First-principles data

[PBEsol ΔSCF on r2SCAN+rVV10 geometries] β-Si₃N₄ (0001) facet functionalized with NH₂ at 6.0/nm² and NH at 6.0/nm², Cr atom (in C5CrO5; bonded to 5 C, and to N of the surface) of the adsorbed product of the step Cr(CO)6 → Cr(CO)5* + CO, surface coverage 0.67 nm⁻² (remark: its lab check passed, but had no case like this; its calibration, in a metal, may not carry over; the product may have lower forms; less sure for a transition metal in a compound): BE(Cr 2p3/2) relative to E_vac of the surface prior to adsorption (single-line experimental calibration) = 579.01 eV